First-principles data

Compound & Symmetry & Functional & Remark & Highest phonon wavenumber at q = 0 (without LO–TO splitting) [cm^-1] \\
\hline
ZrZnBi intermetallic & I4/mmm, #139 & GGA-PBEsol & without LO-TO splitting & 234 \\